[optB88-vdW] orthorhombic MgGeN2 in Pna21, As substituting for N (site 2 of 2), 1 in 16 (remark: doubtful: it includes the strain energy of another functional's geometry): substitution energy = 2.80 eV
[r2SCAN+D3(BJ)] AlGeTe3 in P-31m, sheet, 2 layers: electron affinity = 4.01 eV
[DFT-HSE06] Au₂Al in No. 62, (001) slab, 4.4 Å film: theoretical band gap = 0.00 eV [observed: bulk Au2Al (phase not stated): band gap 0 eV (metallic, no gap)]
[AM05] LaTiO₃ in No. 12, (001) slab, 5.8 Å film: ionization potential = 1.93 eV